DFT results

| Crystal | System | Functional | Remark | Isotropic ¹⁷O hyperfine constant a_iso [MHz] | Oxygen-17 principal hyperfine parameter A of smallest magnitude [MHz] | Intermediate-magnitude principal value of the ¹⁷O hyperfine tensor [MHz] | Largest-magnitude ¹⁷O A-tensor principal component [MHz] |
|---|---|---|---|---|---|---|---|
| amorphous indium gallium zinc oxide with an atomic ratio of In:Ga:Zn = 3:2:1 | O atom (neighbours Ga at 1.85 Å (which has 3 O), Ga at 1.92 Å (4 O), Zn at 2.48 Å (5 O), In at 2.49 Å (6 O); 2.53 Å from the defect) at an O vacancy with one H 3.4 Å away (charge 0; as H on metal; the missing O was bonded to 2 In and 2 Ga; the metals nearest to the vacant site are Ga at 1.9 Å, In at 2.0 Å, Zn at 2.2 Å, Ga at 2.9 Å and Zn at 3.7 Å) | HSE06 on r2SCAN geometries | not checked against measurements; a learned potential made the glass; this form is never the stable one in HSE06 | -46.2 | -34.8 | -35.2 | -68.7 |
| non-crystalline In-Zn oxide of metal composition In:Zn = 2:1 | O atom (neighbours In at 2.21 Å (which has 4 O), Zn at 2.22 Å (5 O), In at 2.33 Å (6 O), In at 2.33 Å (5 O); 2.26 Å from the defect) at an O vacancy with one H 3.1 Å away (charge 0; as H on metal; the missing O was bonded to 3 In and 1 Zn; the metals nearest to the vacant site are In at 1.8 Å, In at 2.2 Å, In at 2.2 Å, In at 3.4 Å and In at 3.5 Å) | DFT (r2SCAN) | not checked against measurements; a learned potential made the glass; the structure isn't a minimum in HSE06; this form is never the stable one in HSE06 | -53.8 | -40.5 | -41.1 | -79.8 |
| amorphous indium gallium zinc oxide with an atomic ratio of In:Ga:Zn = 5:1:6 | O atom (neighbours Zn at 1.99 Å (which has 4 O), Zn at 2.02 Å (4 O), In at 2.11 Å (3 O), In at 2.19 Å (6 O); 3.36 Å from the defect) at an O vacancy holding one H (charge 0; as H on metal; the missing O was bonded to 2 In and 2 Zn; nearest metals In at 1.7 Å, In at 2.1 Å, Zn at 2.5 Å, Zn at 2.7 Å and Zn at 2.9 Å) | LAK on r2SCAN geometries | not checked against measurements; a learned potential made the glass; it may ionize in a larger cell; this form is never the stable one in HSE06 | -42.7 | -31.8 | -32.0 | -64.3 |
| amorphous InGaZnO4 (cooled at 3 K/ps) | O atom (neighbours Ga at 1.87 Å (which has 3 O), Ga at 1.94 Å (3 O), Zn at 2.21 Å (4 O), In at 2.34 Å (5 O); 2.79 Å from the defect) at an O vacancy holding one H (charge 0; as H on metal; the missing O was bonded to 1 In and 2 Ga; nearest metals Ga at 1.8 Å, Ga at 2.2 Å, In at 2.4 Å, In at 3.2 Å and In at 3.7 Å) | LAK on r2SCAN geometries | not checked against measurements; a learned potential made the glass; it may ionize in a larger cell; this form is never the stable one in HSE06 | -69.0 | -60.5 | -60.8 | -85.6 |
| amorphous indium gallium zinc oxide with an atomic ratio of In:Ga:Zn = 1:3:2 | O atom (neighbours Ga at 1.86 Å (which has 4 O), Ga at 1.96 Å (5 O), Ga at 1.98 Å (4 O); 5.26 Å from the defect) at an O vacancy (charge +1; the missing O was bonded to 3 Ga; nearest metals Ga at 2.1 Å, Ga at 2.5 Å, Ga at 2.6 Å, Zn at 2.7 Å and Ga at 3.5 Å) | LAK on r2SCAN geometries | not checked against measurements; a learned potential made the glass; this form is never the stable one in HSE06 | -90.0 | -72.0 | -72.0 | -127 |
| amorphous indium gallium zinc oxide with an atomic ratio of In:Ga:Zn = 2:3:1 | O atom (neighbours Ga at 1.85 Å (which has 4 O), Ga at 1.85 Å (5 O), In at 2.12 Å (3 O); 4.66 Å from the defect) at an O vacancy holding one H (charge 0; as H on metal; the missing O was bonded to 1 In and 2 Ga; nearest metals Ga at 1.8 Å, Ga at 2.0 Å, In at 2.5 Å, In at 2.6 Å and Ga at 3.5 Å) | DFT (r2SCAN) | not checked against measurements; a learned potential made the glass; it may ionize in a larger cell; this form is never the stable one in HSE06 | -82.0 | -74.0 | -74.0 | -97.0 |